{"formula": "Mg3AuAl3Ge2", "sg": "P-62m", "xc": "r2SCAN meta-GGA", "field gradient Vzz (Au) [×10²¹ V/m²]": -4.27, "field gradient's asymmetry (Au)": 0.00}
{"formula": "orthorhombic La₄Rh₂Ir", "sg": "Fdd2, No. 43", "xc": "r2SCAN meta-GGA", "field gradient Vzz (Ir) [×10²¹ V/m²]": -21.5, "field gradient's asymmetry (Ir)": 0.30, "quadrupole coupling size (Ir) [MHz]": 423, "highest NQR line (Ir) [MHz]": 215}
{"formula": "Ba2AuGa3Sn4", "sg": "P-4m2", "xc": "r2SCAN meta-GGA", "field gradient Vzz (Au) [×10²¹ V/m²]": -6.62, "field gradient's asymmetry (Au)": 0.00}
{"formula": "tetragonal TaNi₃Pt₄", "sg": "I4/mmm, No. 139", "xc": "r2SCAN meta-GGA", "field gradient Vzz (Pt) [×10²¹ V/m²]": 8.74, "field gradient's asymmetry (Pt)": 0.46}